Calculated properties

* AlAgSiSe4 (space group #82): DFT-r2SCAN computed band gap 2.55 eV